We ran r2SCAN on a Ti-on-Sc substitution in a sheet of scandium thiophosphate (ScPS₄) (1 out of 6) and found that its ΔE_sub is 1.77 eV.

When the (010) face of Sc₃PTe (#11) (7.8 Å thick film) is calculated with r2SCAN, the E_surf is 1.33 J/m2.

We ran r2SCAN+D3(BJ)-ATM on a Li-on-Ta substitution in Ba₂LaTaO₆ (#148) (1 out of 4) and found that its ΔE_sub is 13.49 eV.

We ran PET-OMat-S (machine-learned potential) on a neutral Ti-on-Au antisite in TiAu₂Sn (#123) (32-site supercell, all Δμ = 0 relative to the elemental phases) and found that its defect formation energy is -0.25 eV.

When a neutral Hf monovacancy in Hf₆O (#148) (supercell of 28 atoms) is calculated with r2SCAN, the average displacement of first-nearest-neighbor atoms away from the defect site is 0.102 Å and the maximum host-atom displacement Δr_max is 0.102 Å.

When a neutral N interstitial in HfRu2FeC (P4/mmm) (30-atom cell) is calculated with PBEsol, the maximum host-atom displacement Δr_max is 0.159 Å.

We ran HSE06 on the (100) face of barium chromate(VI) (BaCrO₄) (#62) (4.5 Å thick film) and found that its VBM depth below vacuum is 7.74 eV.

We ran PBEsol on Ir₄Co₆NiPtAl₄ (#69) and found that its electronic DOS in a window of about ±0.4 eV centered on the Fermi energy is 1.169 states/eV per atom, its near-EF spin polarization is -28.75 %, its modulus of rigidity (Hill average) is 91.02 GPa, its Hill Young's modulus EH is 240.1 GPa, its maximum site-projected spin moment is 1.486 μB and its alloy formation enthalpy from the Pmmm parent compounds Ir₂Co₃NiAl₂ and Ir₂Co₃PtAl₂ is 5.849 meV atom⁻¹.

We ran LDA on the neutral W self-interstitial in CuInW₂O₈ (#3) (supercell of 24 atoms) (remark: doubtful: the moment doesn't fit the electron count, so bands are partly filled on this k-mesh) and found that its net spin magnetic moment per cell is 1.247 μB and its maximum site-projected spin moment is 0.753 μB.

When a Ru-on-Sb substitution (3-fold site) in Sb₂AsS₂ (#12) (1 out of 12) is calculated with PBEsol+DMFT, the maximum PM-phase persistent d-shell moment is 0.256 μB and the maximum instantaneous local moment of a d shell is 1.380 μB.

When a K-on-Sr substitution in SrAu₄In (#216) (with 25% potassium) is calculated with r2SCAN, the lattice constant a is 8.007 Å, the average distance from the dopant site to its 16 nearest neighbors is 3.350 Å and the lattice volume change on a per-atom basis is 0.122 %.

When the (100) face of ordered InP₀.₅As₀.₅ (#31) (8.5 Å thick film) is calculated with HSE06, the VBM depth below vacuum is 5.48 eV.

When KVCl₆ (#216) is calculated with HSE06, the computed electronic band gap is 1.98 eV.

When Hf3NiC (Cmcm) is calculated with r2SCAN, the electronic DOS in a window of about ±0.4 eV centered on the Fermi energy is 0.611 states/eV per atom.

When CrIr₃ (#194) is calculated with LDA, the net magnetization is 0.10 μB per atom.

We ran HISS on a neutral Hg-on-S antisite in ordered HgS₀.₂₅Se₀.₂₅Te₀.₅ (#121) (supercell of 32 atoms) and found that its computed largest energy gap near the Fermi level is 0.697 eV and its computed E_LUMO − E_HOMO is 0.000 eV.

We ran r2SCAN on a Mg-on-Sb substitution in LiCu₂SbSe₄ (#121) (1 out of 4) and found that its ΔE_sub is -0.98 eV.

We ran PET-MAD-S 1.6 (machine-learned potential) on a neutral N-on-As antisite in LaZnAsN (#186) (32-site supercell, all Δμ = 0 relative to the elemental phases) and found that its defect formation energy is 2.10 eV.

We ran PBEsol on the (11-20) face of Ti₂GaN (#160) (8.9 Å thick film) and found that its electronic DOS in a window of about ±0.2 eV centered on the Fermi energy is 0.614 states/eV per atom.

We ran MGGAC on a N-on-O substitution in TeOF₂ (#29) (with 12.5% nitrogen) and found that its net spin magnetic moment per cell is 0.995 μB and its maximum site-projected spin moment is 0.627 μB.

We ran rev-vdW-DF2 on the (110) face of WSi (#129) (11.2 Å thick film) and found that its computed electronic band gap is 0.00 eV.

We ran OFR2 on Ti₆PdAu (#200) and found that its electronic DOS in a window of about ±0.4 eV centered on the Fermi energy is 1.210 states/eV per atom.

We ran HSE06 on a Ti-on-Hf substitution (next to 9 Au and 1 Pd) in Hf₂PdAu₃ (#99) (1 out of 8) and found that its ΔE_sub is 0.59 eV.

When ordered ZnSn₀.₅Ge₀.₅As₀.₅Sb₁.₅ (#1) is calculated with r2SCAN, the cell volume per atom is 28.4 Å³/atom.